First-principles data

CaMgSb(100) (I4/mmm) (4.4 Å thick) was studied in DFT (r2SCAN), where its ionization potential equals 3.54 eV.

FeSeS(001) (P2_13) (13.8 Å thick) was studied in HSE12, where its ionization potential equals 6.32 eV.

Within PBEsol+D3(BJ), LiBeN(001) (P2_1/c) (9.4 Å thick) is found to have an ionization potential of 5.11 eV.

The (110) facet of magnesium boron nitride (Mg3BN3) (P4/mmm) (4.4 Å thick) was studied in hybrid DFT (HSE06), where its ionization potential equals 4.78 eV.

Within DFT (LDA), CdHgSSe(11-20) (P3m1) (10.6 Å thick) is found to have an ionization potential of 5.67 eV.

Within SOGGA, a sheet of MnS6F2 (C2/m) (1 layer) (remark: not the ground state) is found to have an ionization potential of 4.74 eV.

ordered In0.5Ga0.5S(001) (C2/c) (11.9 Å thick) was studied in DFT-PBEsol, where its ionization potential equals 4.81 eV.

The (100) surface of Cd2SnO4 (C2/m) (10.0 Å film) was studied in DFT (r2SCAN), where its ionization potential equals 6.37 eV.

Within rev-vdW-DF2, an ultrathin sheet of MoSeTe (P6_3mc) (2-layer slab) (remark: doubtful) is found to have an ionization potential of 5.73 eV.

The (11-20) surface of ZnInAsTe (R3m) (4.3 Å film) was studied in DFT-PBEsol, where its ionization potential equals 5.20 eV.

A (110) surface slab of ordered Rb0.2K0.8F (≈11-Å-thick layer, film plane {321} in the underlying cubic frame) was studied in DFT-PBEsol, where its ionization potential equals 5.39 eV.

The (11-20) surface of Ga5N2PAs2 (R3m) (5.5 Å film) was studied in WC (remark: doubtful: the cell's symmetry or starting geometry may have kept it from a lower structure), where its ionization potential equals 5.00 eV.

Within DFT (r2SCAN), an ultrathin sheet of silicon monosulfide (SiS) is found to have an ionization potential of 5.19 eV.

The (110) facet of strontium pyrophosphate (Sr2P2O7) (C2/m) (5.7 Å thick) was studied in HSE12s, where its ionization potential equals 6.76 eV.

An ultrathin sheet of Te2Se (P6_3mc) (1-layer-thick film) was studied in HSE06+D3(BJ) (remark: doubtful), where its ionization potential equals 5.95 eV.

Within TASK, Ga2AlP2Sb(010) (Cm) (8.0 Å thick) is found to have an ionization potential of 5.43 eV.

The (100) facet of calcium orthostannate (Ca2SnO4) (Pbam) (5.7 Å thick) was studied in HSE12s, where its ionization potential equals 6.41 eV.

Within hybrid DFT (HSE06), a (010) surface slab of Ga3Al2NP4 (thickness ≈ 8 Å, indices referred to the ordered cell) is found to have an ionization potential of 6.09 eV.

The (10-10) surface of SiO2 (R32) (4.6 Å film) was studied in DFT-PBEsol, where its ionization potential equals 7.16 eV. Measurements on SiO2 (amorphous) find an ionisation energy of 9.4 eV.

Within DFT-PBEsol, BaCuMnSe3(110) (Cmcm) (3.8 Å thick) is found to have an ionization potential of 4.45 eV.

Within optPBE-vdW, InAl3P3Sb(11-20) (R3m) (6.1 Å thick) is found to have an ionization potential of 5.30 eV.

Within DFT-PBEsol, TlIn4I5(100) (Immm) (9.6 Å thick) is found to have an ionization potential of 4.81 eV.

YGaN2(11-20) (P3m1) (3.5 Å thick) was studied in TM, where its ionization potential equals 3.78 eV.

The (10-11) surface of SrO (P63/mmc) (9.0 Å film) was studied in DFT (r2SCAN), where its ionization potential equals 4.58 eV.